Simulation summary

According to RPBE, the carbon-vacancy pair (Cᵢ–V_Al) in tetragonal Al₃Ti (I4/mmm, tetragonal) (V_Al at Wyckoff 4d, D0₂₂ (Al3Ti-type)) (remark: not checked against measurements) has a ΔE_f relative to the most stable C site (Al-rich limit set by E_f = 0 for a native defect) of 2.19 eV, a ΔE_f relative to the most stable C site (Ti-rich limit set by E_f = 0 for a native defect) of 1.59 eV and a formation energy above that of the most favorable C site, for chemical potentials at the middle of their allowed range of 1.89 eV.
According to RPBE, the carbon-vacancy pair (Cᵢ–V_Al) in trigonal Cu₂Al₃ (P3̄m1, trigonal) (V_Al on the 1a site) (remark: not checked against measurements; a lower pair with a displaced host atom isn't counted; only metastable, as the same atoms are lower as a pair) has a ΔE_f relative to the most stable C site (Cu-rich limit set by E_f = 0 for a native defect) of 1.60 eV, a ΔE_f relative to the most stable C site (Al-rich limit set by E_f = 0 for a native defect) of 2.10 eV and a formation energy above that of the most favorable C site, for chemical potentials at the middle of their allowed range of 1.84 eV.
At the RPBE level, the carbon-vacancy pair (Cᵢ–V_Ti) in hexagonal Ti₅Si₃ (P6₃/mcm, hexagonal) (vacant Ti site, Wyckoff position 4d) (remark: not checked against measurements; a lower pair with a displaced host atom isn't counted; only metastable, as the same atoms are lower as a pair) shows a ΔE_f relative to the most stable C site (Ti-rich limit set by E_f = 0 for a native defect) of 6.19 eV, a ΔE_f relative to the most stable C site (Si-rich limit set by E_f = 0 for a native defect) of 4.77 eV and a formation energy above that of the most favorable C site, for chemical potentials at the middle of their allowed range of 5.48 eV.
According to r2SCAN meta-GGA, a carbon interstitial in orthorhombic TiSi₂ (Fddd, orthorhombic) (a < b < c axis setting) (remark: not checked against measurements) has a ΔE_f relative to the most stable C site (Si-rich limit set by E_f = 0 for a native defect) of 0.13 eV.
At the DFT (PBEsol) level, the carbon-vacancy pair (Cᵢ–V_Al) in hexagonal Al₃Y (P6₃/mmc, hexagonal) (remark: not checked against measurements; probably only metastable against splitting into two defects) shows a ΔE_f relative to the most stable C site (Al-rich limit set by E_f = 0 for a native defect) of 2.15 eV, a ΔE_f relative to the most stable C site (Y-rich limit set by E_f = 0 for a native defect) of 1.13 eV and a formation energy above that of the most favorable C site, for chemical potentials at the middle of their allowed range of 1.64 eV.